First-principles data

According to r2SCAN+rVV10, RbCr3Te5 (C2/m) has a tellurium 5p occupation number per atom of 4.6 and a normalized first moment of the occupied Te 5p projected density of states about the VBM of -3.05 eV.

At the r²SCAN level, Zr4AlGe (P4/mcc) (remark: metallic, and in good metals electrons carry most of the heat) shows a bulk-to-shear modulus ratio of 1.55, a speed of longitudinal sound waves of 5.82 km/s, a transverse speed of sound of 3.43 km/s, an average sound velocity of 3.80 km/s, a T_Debye of 413 K and a κ_min of 0.94 W m⁻¹ K⁻¹.

According to r²SCAN, MnAu5 (P-62m) has a d ln M/d ln V of 0.22 and a bulk modulus (K) of 140 GPa.

At the r²SCAN level, KBa3RhO6 (R-3c) shows a magnetic moment at the Rh site of 0.90 μ_B.

At the r²SCAN level, A-type Pr2O3 (P-3m1) shows a bulk-to-shear modulus ratio of 2.85, a speed of longitudinal sound waves of 5.28 km/s, a transverse speed of sound of 2.58 km/s, an average sound velocity of 2.90 km/s, a T_Debye of 343 K and a κ_min of 0.92 W m⁻¹ K⁻¹.

At the r2SCAN+rVV10 level, La4CSb2 (I4/mmm) shows a mean Bader charge on lanthanum atoms of 1.41 e, a mean Bader charge on carbon atoms of -1.97 e and a mean Bader charge on antimony atoms of -1.83 e.

At the r2SCAN shifted to the HSE06 gap + SOC level, Zn3I2Cl4 (P-4m2) shows a long-wavelength refractive index of 1.92, a high-frequency relative permittivity of 3.69, an index of refraction at 589 nm of 1.97, a Δn (long-wavelength limit) of 0.004, a Δn(589 nm) of 0.003 and a direct absorption onset at α = 1 μm⁻¹ of 3.47 eV.

According to r2SCAN+rVV10, CsNaPdAs2 (Cmcm) has a smallest arsenic–arsenic separation d_min of 2.40 Å, a Pd–As nearest-neighbor distance of 2.51 Å, a Na–Pd nearest-neighbor distance of 2.99 Å and a Cs–As nearest-neighbor distance of 3.67 Å.